Computed values

1. hydroxylated monoclinic-phase HfO2(-111) with 2.3 terminal OH/nm² and 2.3 bridging OH/nm², after adsorbing 4.6 HCl/nm², 1.31 nm² slab cell: rev-vdW-DF2//r2SCAN+rVV10 shift of the vacuum level from the unmodified surface (against the potential deep in the slab) 1.08 eV